First-principles data

Calculations on La4Pb3 [R-3] with optB88-vdW yield a density of states within about 0.4 eV of the Fermi level of 0.835 states/eV per atom. With DFT-r2SCAN, we obtain for μ-Nb7Co6 (+0.5% uniaxial strain along [11-20]) a density of states within about 0.4 eV of the Fermi level of 1.007 states/eV per atom, an energy relative to the unstrained cell of 0.248 meV/atom and a uniaxial stress, positive in tension of 1.539 GPa. Calculations on Co3Cu [Pmmn] with DFT-PBEsol yield a density of states within about 0.4 eV of the Fermi level of 1.030 states/eV per atom, a spin polarisation near the Fermi level of -68.02 % and a largest spin moment on one atom of 1.638 μB. With rev-vdW-DF2, we obtain for Ba5Sr3Ca2Zn2 [Imm2] a density of states within about 0.4 eV of the Fermi level of 1.214 states/eV per atom. With BEEF-vdW, we obtain for Y4Hf2As5P [Cm] (-2.4% uniaxial strain along [010]) a density of states within about 0.4 eV of the Fermi level of 0.289 states/eV per atom. Calculations on Mg6Pt8ZnCd [Cmmm] with DFT-PBEsol yield a density of states within about 0.4 eV of the Fermi level of 0.234 states/eV per atom. With DFT-PBEsol, we obtain for ordered NbSe0.5S0.5 [Cm] (+2% biaxial strain in the (001) plane) a density of states within about 0.4 eV of the Fermi level of 0.663 states/eV per atom, an energy relative to the unstrained cell of 12.61 meV/atom and a mean in-plane stress, positive in tension of 6.337 GPa. Calculations on HfZrTi2Nb4Ge4 [Amm2] (at 8 GPa) with DFT-r2SCAN yield a density of states within about 0.4 eV of the Fermi level of 0.492 states/eV per atom. With DFT-r2SCAN, we obtain for Mn3Fe9NiPt2 [Cm] a density of states within about 0.4 eV of the Fermi level of 0.725 states/eV per atom, a spin polarisation near the Fermi level of -55.76 % and a largest spin moment on one atom of 3.663 μB. With DFT-PBEsol, we obtain for RhSn2 [Pnma] a density of states within about 0.4 eV of the Fermi level of 0.470 states/eV per atom. With DFT-HSE06, we obtain for Nb10PdPt [C2/m] a density of states within about 0.4 eV of the Fermi level of 0.718 states/eV per atom. Calculations on CoAuCuBi3 [P-3m1] (at 1.5 GPa) with mTASK yield a density of states within about 0.4 eV of the Fermi level of 0.524 states/eV per atom.